Computed values

Calculations on Ga6P2AsSb3 in P3m1 (+2% biaxial strain in the (0001) plane) with rSCAN yield a strain energy of 8.752 meV per atom and an average in-plane stress (σxx + σyy)/2 (tensile > 0) of 2.684 GPa. With DFT (PBEsol), we obtain for CaNb2S6 in C2/m (-2% uniaxial strain along [100]) a strain energy of 1.241 meV per atom and a stress along the uniaxial loading direction (positive for tension) of -0.782 GPa. With PET-OMat-S (machine-learned potential), we obtain for Ti3Se4 in C2/m (+1.2% shear strain between [010] and [001]) a strain energy of 0.365 meV per atom and a τ of 0.494 GPa. Calculations on SnIBr2 in C2/m (-3% biaxial strain in the (001) plane, other dimensions held) with r2SCAN+D3(BJ) yield a strain energy of 5.678 meV per atom and an average in-plane stress (σxx + σyy)/2 (tensile > 0) of -0.757 GPa. Calculations on BaSrCo4P8 in P4/mmm (+2% biaxial strain in the (001) plane) with optB86b-vdW (remark: doubtful) yield a strain energy of 8.235 meV per atom. With PET-OMAD-S (machine-learned potential), we obtain for InCuTiCl6 in P312 (+0.75% biaxial strain in the (0001) plane) a strain energy of 0.340 meV per atom and an average in-plane stress (σxx + σyy)/2 (tensile > 0) of 0.270 GPa. With r2SCAN meta-GGA, we obtain for delafossite ScCuO2 in R-3m (+1.5% biaxial strain in the (11-20) plane) a strain energy of 5.688 meV per atom and an average in-plane stress (σxx + σyy)/2 (tensile > 0) of 4.945 GPa. Calculations on delafossite LaCuO2 (-1.6% biaxial strain in the (10-10) plane) with PBEsol+D3(BJ)-ATM yield a strain energy of 5.728 meV per atom and an average in-plane stress (σxx + σyy)/2 (tensile > 0) of -3.333 GPa. Calculations on AgPtCuAl5 in P4mm (+0.75% uniaxial strain along [001]) with SevenNet-l3i5 (machine-learned potential) yield a strain energy of 0.181 meV per atom and a stress along the uniaxial loading direction (positive for tension) of 0.495 GPa. Calculations on ilmenite-type CuVO3 in R-3 (+1.5% uniaxial strain along [0001]) with r2SCAN meta-GGA yield a strain energy of 0.967 meV per atom and a stress along the uniaxial loading direction (positive for tension) of 2.428 GPa. Calculations on wurtzite CdSe in P63mc (+2.4% uniaxial strain along [1-100], other dimensions held) with Stillinger-Weber (force field) yield a strain energy of 4.693 meV per atom and a stress along the uniaxial loading direction (positive for tension) of 2.233 GPa. Calculations on thortveitite-type In2Ge2O7 in C2/m (-3.6% biaxial strain in the (100) plane) with MACE-MPA-0 (machine-learned potential) yield a strain energy of 19.60 meV per atom and an average in-plane stress (σxx + σyy)/2 (tensile > 0) of -6.557 GPa.